* InGeO3 (C2/m): r2SCAN meta-GGA net moment 0.00 μB per atom
* ZrCr6Si6 (P6/mmm): r2SCAN meta-GGA net moment 0.00 μB per atom
* Nb4GaB (No. 63): r2SCAN meta-GGA net moment 0.00 μB per atom
* Fe5Ga3Ge2 (No. 63): r2SCAN meta-GGA net moment 0.00 μB per atom